Calculations on Ni₅Si in #65 with r2SCAN meta-GGA yield an energy cost of the most favourable interchange of two atoms of different species of 0.55 eV. With r2SCAN+U, we obtain for CoFe2O4 in P4122 (elements: metals) an energy cost of the most favourable interchange of two atoms of different species of 0.12 eV. With r2SCAN meta-GGA, we obtain for B2 rhodium aluminide in #221 (elements: metals) an energy cost of the most favourable interchange of two atoms of different species of 4.33 eV. With r2SCAN meta-GGA, we obtain for Pt₃Fe₁₃ in #38 an energy cost of the most favourable interchange of two atoms of different species of -0.26 eV. Calculations on SnCoDy in #62 with r2SCAN meta-GGA yield an energy cost of the most favourable interchange of two atoms of different species of 1.52 eV. With r2SCAN meta-GGA, we obtain for Zr2Co5AlB2 in P4/mbm an energy cost of the most favourable interchange of two atoms of different species of 1.12 eV. With r2SCAN meta-GGA, we obtain for CaF2-type Ga₂Pt (elements: metals) an energy cost of the most favourable interchange of two atoms of different species of 1.85 eV. With r2SCAN meta-GGA, we obtain for Ga₆Fe₆Hf in #71 (elements: metals) an energy cost of the most favourable interchange of two atoms of different species of 0.85 eV. Calculations on Ba₂FeTaO₆ (barium iron tantalate) in #225 (elements: metals) with r2SCAN+U yield an energy cost of the most favourable interchange of two atoms of different species of 0.51 eV. With r2SCAN meta-GGA, we obtain for Pr₄Sr₃O₉ in #12 an energy cost of the most favourable interchange of two atoms of different species of 0.05 eV. Calculations on Co₃FeMn₂Si₂ in #224 (elements: metals) with r2SCAN meta-GGA yield an energy cost of the most favourable interchange of two atoms of different species of -0.36 eV. With r2SCAN meta-GGA, we obtain for inverse spinel NiFe2O4 in Imma (elements: metals) an energy cost of the most favourable interchange of two atoms of different species of 0.04 eV. Calculations on NiAs-type SnIr (elements: metals) with r2SCAN meta-GGA yield an energy cost of the most favourable interchange of two atoms of different species of 3.07 eV. Calculations on tetragonal triiron boride in #82 with r2SCAN meta-GGA yield an energy cost of the most favourable interchange of two atoms of different species of 2.14 eV. Calculations on Cu₅La₆Sb₈ in #82 (elements: metals) with r2SCAN meta-GGA yield an energy cost of the most favourable interchange of two atoms of different species of 2.42 eV. Calculations on Ni₅Ce in #191 (elements: metals) with r2SCAN meta-GGA (remark: another defect is cheaper) yield an energy cost of the most favourable interchange of two atoms of different species of 4.56 eV. Calculations on TiInCuS₃ in #63 (elements: metals) with r2SCAN meta-GGA yield an energy cost of the most favourable interchange of two atoms of different species of 1.29 eV. Calculations on Sc2AlSi2 in P4/mbm (elements: metals) with r2SCAN meta-GGA yield an energy cost of the most favourable interchange of two atoms of different species of 1.47 eV. With r2SCAN meta-GGA, we obtain for Al₂TbSi₂ in #164 (elements: metals) an energy cost of the most favourable interchange of two atoms of different species of 1.46 eV. With r2SCAN meta-GGA, we obtain for ScZnTlSe₃ in #160 (elements: metals) an energy cost of the most favourable interchange of two atoms of different species of 1.46 eV. Calculations on ZrSi in Pnma with r2SCAN meta-GGA yield an energy cost of the most favourable interchange of two atoms of different species of 5.53 eV. With r2SCAN+rVV10, we obtain for In₄CsAs₃Se₂ in #115 (elements: metals) an energy cost of the most favourable interchange of two atoms of different species of 2.98 eV. With r2SCAN meta-GGA, we obtain for BaCu2GeSe2S2 in Ama2 (elements: metals) (remark: another defect is cheaper) an energy cost of the most favourable interchange of two atoms of different species of 2.22 eV. With r2SCAN meta-GGA, we obtain for Sr21Eu2O24 in P2/m (elements: metals) an energy cost of the most favourable interchange of two atoms of different species of 0.18 eV. With r2SCAN meta-GGA, we obtain for Co₅SiB₂ in #140 an energy cost of the most favourable interchange of two atoms of different species of 1.75 eV. With r2SCAN meta-GGA, we obtain for Mn2CoGa in P4/nmm (elements: metals) an energy cost of the most favourable interchange of two atoms of different species of 0.62 eV. With r2SCAN meta-GGA, we obtain for RuLaSi₂ in #63 (elements: metals) an energy cost of the most favourable interchange of two atoms of different species of 2.17 eV. With r2SCAN meta-GGA, we obtain for Heusler MnCo₂Si (elements: metals) an energy cost of the most favourable interchange of two atoms of different species of 1.25 eV. Calculations on MnAuS2 in P63/mmc (elements: metals) with r2SCAN meta-GGA yield an energy cost of the most favourable interchange of two atoms of different species of 1.76 eV. Calculations on Zn₂SrAs₂ in #164 (elements: metals) with r2SCAN meta-GGA yield an energy cost of the most favourable interchange of two atoms of different species of 3.50 eV. Calculations on Co3PtN in P63/mmc with r2SCAN meta-GGA yield an energy cost of the most favourable interchange of two atoms of different species of 1.45 eV. Calculations on RbAgHfSeS2 in P21/m (elements: metals) with r2SCAN meta-GGA (remark: another defect is cheaper) yield an energy cost of the most favourable interchange of two atoms of different species of 1.54 eV.